{"compound": "Co₄Al₅Si(010)", "space_group": "No. 12", "system": "4.0 Å thick", "method": "r2SCAN-L", "electron work function [eV]": 4.54}
{"compound": "La₄NiPt₅Mn₂Si₈", "space_group": "No. 42", "method": "N12", "remark": "doubtful: it includes the strain energy of another functional's geometry", "ΔE_mix vs. P4̄m2 La₂Ni₃MnSi₄ and P4̄m2 La₂Pt₃MnSi₄ [meV per atom]": -9.207}
{"compound": "ScHfGa6", "space_group": "P4/mmm", "system": "neutral Sc-on-Ga antisite (next to 8 Ga and 4 Hf), 32-atom cell", "method": "v2-sregTM", "N(E) within ~0.4 eV of EF [states/eV per atom]": 0.380}
{"compound": "Fe₅Al₈", "space_group": "No. 217", "system": "point defect Ti_{Fe} (12-fold site), on 1 of 10 sublattice sites", "method": "HSE06", "substitutional energy [eV]": -1.06}
{"compound": "TlHSnF6", "space_group": "P1", "system": "neutral F vacancy (site 6 of 6), 36-atom cell", "method": "DD-RSH-CAM", "calculated energy of the lowest unoccupied state relative to the highest occupied state [eV]": 4.219, "total spin magnetic moment of the cell [μ_B]": 1, "largest single-site spin moment (m_max) [μ_B]": 0.210}
{"compound": "MnGa2O4", "space_group": "C2/m", "system": "(110) surface, 14.3 Å film", "method": "LDA", "remark": "not the ground state", "E_vac − E_CBM [eV]": 4.50}
{"compound": "Pd₆Te₅S", "space_group": "No. 155", "method": "PBEsol", "mean atomic volume [Å^3/atom]": 20.2}
{"compound": "Sc₄SnC₂Sb", "space_group": "No. 187", "system": "point defect Vac_{Sb}×, calculated in a cell of 32 atoms", "method": "PBEsol", "N(E) within ~0.4 eV of EF [states/eV per atom]": 0.368}
{"compound": "V₃W₃Ge₂(101̄0)", "space_group": "No. 155", "system": "7.9 Å thick", "method": "vdW-DF3-opt2", "remark": "doubtful: it includes the strain energy of another functional's geometry", "surface energy σ [J m-2]": 2.86}
{"compound": "Ag₂ZnAsS₄", "space_group": "No. 82", "system": "point defect Ge_{As}, on 1 of 4 sublattice sites", "method": "PBEsol", "N(E) within ~0.4 eV of EF [states/eV per atom]": 0.234}
{"compound": "Sc₄NS", "space_group": "No. 12", "method": "PBEsol", "formation energy per atom [eV per atom]": -1.33}
{"compound": "FrNa₂SbS₄", "space_group": "No. 121", "system": "point defect Sn_{Sb}, on 1 of 4 sublattice sites", "method": "r²SCAN", "lattice constant a [Å]": 7.352, "lattice parameter c [Å]": 9.169, "⟨dNN⟩ (dopant site, 4-fold coordination) [Å]": 2.394, "ΔV/V (per-atom volumes) [%]": 0.304}
{"compound": "Mg2AgInS4", "space_group": "Cm", "system": "neutral Mg vacancy (site 2 of 2), 32-atom cell, from the pure elements", "method": "r²SCAN", "E_form [eV]": 5.23}
{"compound": "TiNiSi-type MnNiGe(010)", "system": "5.4 Å thick", "method": "r²SCAN", "mean distance to the closest neighbouring atom [Å]": 2.418, "slab thickness d between the centres of the outermost atoms [Å]": 4.208, "shortest interatomic contact [Å]": 2.296}
{"compound": "Pt2NiAg", "space_group": "P4/mmm", "system": "(110) surface, 3.9 Å film", "method": "optPBE-vdW", "N(E) within ~0.2 eV of EF [states/eV per atom]": 1.534, "spin polarization P close to the Fermi level [%]": -43.36, "largest single-site spin moment (m_max) [μ_B]": 0.769}
{"compound": "Fe2CoPt", "space_group": "I-4m2", "method": "SevenNet-l3i5 (machine-learned potential)", "elastic stiffness c11 [GPa]": 236.2, "elastic stiffness c12 [GPa]": 260.2, "elastic stiffness c13 [GPa]": 217.8, "elastic stiffness c33 [GPa]": 270.4, "elastic stiffness c44 [GPa]": 72.37}
{"compound": "Sc4AgCu2Al", "space_group": "R-3m", "method": "r²SCAN", "N(E) within ~0.4 eV of EF [states/eV per atom]": 0.719}
{"compound": "Hf₈C₄N", "space_group": "No. 166", "system": "point defect Zr_{Hf} (3-fold site), on 1 of 16 sublattice sites", "method": "r²SCAN", "N(E) within ~0.4 eV of EF [states/eV per atom]": 0.341}
{"compound": "La₂Ir₃PtSn₄", "space_group": "No. 115", "system": "point defect Vac_{Sn}× (site 2 of 3), pure-element reservoirs, 30-atom supercell", "method": "MACE-MPA-0 (machine-learned potential)", "E_form [eV]": 2.48}
{"compound": "Hf₂TaS₄Se₂", "space_group": "No. 12", "method": "HSE06+D3(BJ)", "N(E) within ~0.2 eV of EF [states/eV per atom]": 0.263}
{"compound": "Ta₂WMo₈", "space_group": "No. 12", "method": "PET-OMat-S (machine-learned potential)", "frequency of the lowest Γ-point optical mode (negative values denote imaginary frequencies) [1/cm]": 99.56}
{"compound": "Y₂RuCoSi₂", "space_group": "No. 115", "system": "point defect Si_{Co}×, pure-element reservoirs, 24-atom supercell", "method": "PBEsol", "E_form [eV]": 1.16}
{"compound": "Na₃MoCl₆", "space_group": "No. 163", "system": "point defect Vac_{Cl}×, calculated in a cell of 40 atoms", "method": "r²SCAN", "total spin magnetic moment of the cell [μ_B]": 13, "largest single-site spin moment (m_max) [μ_B]": 2.822}
{"compound": "HfMnIr₂(110)", "space_group": "No. 225", "system": "4.4 Å thick", "method": "r²SCAN", "magnetic moment [μB/atom]": 1.16}